Compound; Case; Functional; Maximum force opposing ejection of the S atom [eV/Å]; Sulfur height increase Δh at peak force [angstrom]; Outgoing angle θ_out measured from the normal as the S gets clear of the surface [°]; Lateral KE of the ejected S as it comes clear [eV]; Ek(slab) when the S gets clear of the surface [eV]; Δr_max of the slab atoms as the ejected S comes clear [angstrom]
one-layer-thick 2D WS2; recoil ejection of S from the surface, kick 25° from the outward normal at a random open azimuth to the S atom, which has 3 S-W bonds to the surface and is outermost, 1.39 nm² cell at 0 K, one trajectory after a recoil of 6.614 eV; r2SCAN molecular dynamics; 4.34; 0.63; 46; 0.06; 0.29; 0.23